Calculated properties

PdRhGe [Pnma] by r2SCAN meta-GGA => field gradient Vzz (Rh) 1.51 ×10²¹ V/m², field gradient's asymmetry (Rh) 0.23, field gradient Vzz (Pd) -1.58 ×10²¹ V/m², field gradient's asymmetry (Pd) 0.07, quadrupole coupling size (Pd) 25.1 MHz, highest NQR line (Pd) 7.53 MHz
PuCr4Se8 [R-3m] by r2SCAN meta-GGA => states at Fermi level with spin-orbit coupling 0.56 per eV per atom